Calculated properties

| Crystal | System | Theory | Remark | Result |
|---|---|---|---|---|
| loss of one H atom from adsorbed CH2CHCH to the surface, forming CH2CCH* and H*, on Al-terminated Ni2Al3(10-11) | - | optB88-vdW//rev-vdW-DF2 | the same calculation in rev-vdW-DF2 missed its lab check | Ea from the adsorbed reactant 1.19 eV |
| the reaction PF3* → PF2* + F* on Ni/Si-terminated NiSi(010) (axes b < a < c) | - | rev-vdW-DF2 | this method missed its lab check | Ea from the adsorbed reactant 0.46 eV; ETS relative to the gas-phase reactant -0.58 eV |
| the reaction CH3OH* → CH2OH* + H* on Rh(211) precovered with 1.7 (Cp) per nm² | 1.78 nm² cell | rev-vdW-DF2 | this method missed its lab check on clean surfaces' barriers; the search may have missed a lower arrangement of the layer | Ea from the adsorbed reactant 0.51 eV; ETS − E(separately adsorbed products) 0.91 eV |
| the reaction RuO(CH2CHCHCH2)* → Ru(CH2CHCHCH2)* + O* on Ru(10-15) precovered with 8.9 O per nm² | 1.35 nm² cell | RPBE//rev-vdW-DF2 | the layer rearranges into a higher form than its reference, and a lower one may exist; the search may have missed a lower arrangement of the layer | Ea from the adsorbed reactant 1.16 eV; ETS − E(separately adsorbed products) 1.51 eV |